Calculated properties

Calculations on Zn substituting for Fe (site 4 of 5) in Fe5Co3B4 [Cm] (1 in 15) with r2SCAN meta-GGA yield a lattice constant a of 7.120 Å, a lattice constant b of 4.204 Å, a lattice constant c of 7.191 Å, a mean distance from the doped site to its 15 nearest neighbours of 2.519 Å and a change in volume per atom of 0.531 %.

Calculations on Pt5Rh5Nb2 [C2/m] with HISS yield a density of states within about 0.4 eV of the Fermi level of 0.547 states/eV per atom.

With r2SCAN meta-GGA, we obtain for Pt4BaSi4(100) surface [I4/m] (4.2 Å film) a surface energy of 1.17 J/m².

Calculations on MnAgBr3(110) surface [C2/m] (11.5 Å film) with SOGGA yield an electron affinity of 4.37 eV.